Simulation summary

Formula	Case	Method	Result
[Zn(H2PO4)(H2O)5]+ in water	octahedral, singlet, ligand bound by 1 phosphoryl O, protonated at phosphoryl O ×2; ligand, in any protonation state: phosphate	ωB97M-V/SMD//B3LYP-D4 with no outer waters	IAO partial charge of Zn 1.57 e; H2PO4 ligand charge (IAO) -0.80 e; mean IAO partial charge on the H₂O ligands 0.05 e; IAO partial charge of the most positively charged hydrogen atom 0.438 e
aqueous species ZnF4²⁻	singlet with a tetrahedral ligand arrangement	ωB97M-V/SMD//B3LYP-D4 with no outer waters	IAO partial charge of Zn 1.60 e; IAO charge per coordinated F (avg.) -0.90 e
aqueous [Zn(CH5N)(H2O)5]²⁺	octahedral, singlet, ligand bound by 1 amine N; ligand, in any protonation state: methylamine	ωB97M-V/SMD//B3LYP-D4 with no outer waters	IAO partial charge of Zn 1.56 e; intrinsic atomic orbital charge on the methylamine ligand 0.12 e; mean IAO partial charge on the H₂O ligands 0.06 e; IAO partial charge of the most positively charged hydrogen atom 0.433 e